According to LAK on r2SCAN geometries, an O atom (bonded to 2 In and 1 Ga at 1.85 to 2.13 Å) in low-density amorphous InGaZnO4 (5.53 g/cm³) (defect-free, melt-quenched sample 2) (remark: such values missed their lab check; a learned potential made the glass) has a ¹⁷O C_Q of 4.70 MHz.